Calculated properties

formula & system & functional & remark & result \\
\hline
Ge & pair made of substitutional In and F at an interstitial site (In$_{Ge}$–F$_{i}$), at the measured lattice, charge 0, atom: In with 1 F at 2.14 Å and 3 Ge at 2.52 to 2.53 Å, part of the defect & r²SCAN ΔSCF & such values missed their lab check, which had only other elements; one k-point can split like atoms by about 0.3 eV & In 3d core-level shift with respect to In_Ge in the -1 charge state 0.65 eV; initial-state term of ΔE$_{B}$(In 3d) (reference: In on the Ge site, defect charge -1) 0.45 eV; final-state component of the In 3d CLS (vs. In_Ge with q = -1) 0.20 eV \\
Al$_{2}$O$_{3}$ on the As-terminated In$_{0.5}$Ga$_{0.5}$As(001) surface & In atom (bonded to 1 H at 2.11 Å and 3 As at 2.56 to 2.58 Å; bonded to the added H; 8.0 Å into the In0.5Ga0.5As from the interface) at interstitial H (charge +1; 9.0 Å into the In0.5Ga0.5As from the interface) in a stack & r²SCAN ΔSCF on HSE06 geometries & atoms' shifts narrowly missed their lab check; one small model of the interface; the alloy is an ordered stand-in & In 3d chemical shift relative to the same atom in the absence of the defect 0.74 eV \\
a-InGaZnO (In:Ga:Zn = 10:1:1) & In atom (with a share of the trapped electrons; neighbours O at 2.04, 2.29, 2.41 and 2.55 Å; nearest metal In at 2.98 Å; 2.51 Å from the defect) at interstitial H (charge -1; as a hydroxyl; nearest metals In at 2.5 Å, In at 2.6 Å, In at 2.7 Å, In at 2.7 Å and In at 3.0 Å) & LAK ΔSCF on r²SCAN geometries & not checked against measurements; a learned potential made the glass; it may ionize in a larger cell; metals trap two of the electrons, and in HSE06 such forms are almost never as stable as charge +1; includes a lasting rearrangement of the glass; without the cell's charged background, about 0.2 eV higher per unit of positive charge & In 3d XPS binding energy shift vs. the mean over In atoms in the defect-free film -0.15 eV \\
amorphous In-Ga-Zn oxide (In:Ga:Zn = 2:1:3) & random atom, defect-free & HSE06 ΔSCF on r²SCAN geometries & not checked against measurements; a learned potential made the glass & average In 3d binding energy shift of 14 sites with respect to the In average in the defect-free film -0.05 eV; In 3d chemical shift with respect to the average In 3d binding energy in the defect-free film, lowest of 14 sites -0.74 eV; In 3d binding energy minus its mean over In atoms in the defect-free film, highest of 14 sites 0.30 eV; dispersion (1 s.d.) of indium 3d core-level shifts among 14 sites 0.30 eV; average In 3d binding energy shift of the 4 In atoms coordinated by 5 O, with respect to the In average in the defect-free film 0.09 eV; average In 3d binding energy shift of the 9 In atoms coordinated by 6 O, with respect to the In average in the defect-free film -0.10 eV \\
CuAu-I ordered In$_{0.5}$Ga$_{0.5}$As & pair made of Te incorporated on the As sublattice and a missing In atom (TeAs–VIn), In and Ga in alternate (001) planes (the real alloy is mostly random), charge -2, atom: In with 3 As at 2.62 to 2.63 Å and 1 Te at 2.81 Å, 2.8 Å from the defect & PBEsol ΔSCF on r²SCAN geometries & such values missed their lab check, which had only other elements; one k-point can split like atoms by about 0.3 eV & ΔE$_{B}$(In 3d) relative to the perfect crystal -0.26 eV \\
amorphous indium gallium oxide with an atomic In:Ga ratio of 3:1 & In atom (neighbours O at 2.05, 2.11, 2.11, 2.12 and 2.47 Å; nearest metal Ga at 3.35 Å; 2.91 Å from the defect) at interstitial H (charge +1; as a hydroxyl; nearest metals Ga at 2.4 Å, In at 2.6 Å, In at 2.7 Å, In at 2.9 Å and In at 3.1 Å) & LAK ΔSCF on r²SCAN geometries & not checked against measurements; a learned potential made the glass; without the cell's charged background, about 0.2 eV higher per unit of positive charge & In 3d XPS binding energy shift vs. the mean over In atoms in the defect-free film 0.14 eV \\
amorphous In2O3 & In atom (with a share of the trapped electrons; neighbours O at 2.14, 2.22, 2.22 and 2.29 Å; nearest metal In at 3.04 Å; 1.91 Å from the defect) at an O vacancy (charge 0; the missing O was bonded to 4 In; nearest metals In at 1.9 Å, In at 2.0 Å, In at 2.4 Å, In at 2.5 Å and In at 3.6 Å) & r²SCAN ΔSCF & not checked against measurements; a learned potential made the glass; it may ionize in a larger cell & In 3d XPS binding energy shift vs. the mean over In atoms in the defect-free film -0.34 eV \\
amorphous In-Ga oxide (In:Ga = 1:1) & In atom (neighbours O at 2.06, 2.09, 2.17, 2.17 and 2.23 Å; nearest metal In at 3.09 Å; 2.61 Å from the defect) at an O vacancy (charge +2; the missing O was bonded to 3 In and 1 Ga; nearest metals In at 2.4 Å, In at 2.4 Å, Ga at 2.5 Å, In at 2.6 Å and Ga at 3.1 Å) & r²SCAN ΔSCF & not checked against measurements; a learned potential made the glass; includes a lasting rearrangement of the glass; without the cell's charged background, about 0.2 eV higher per unit of positive charge & In 3d XPS binding energy shift vs. the mean over In atoms in the defect-free film 0.21 eV \\